First-principles data

Crystal  Space group  Case  Theory  Electron affinity (EA) [eV]
ZnCsBr3 (001) surface  C2/m, no. 12  17.4 Å thick  DFT (LDA)  2.22
InAgBaP2 (100) surface  C2/m, no. 12  12.9 Å thick  DFT-r2SCAN  3.12
Mg2SeTe (11-20) surface  R-3m, no. 166  8.0 Å thick  HISS  3.44
InScN2 (11-20) surface  P3m1, no. 156  3.6 Å thick  N12  2.79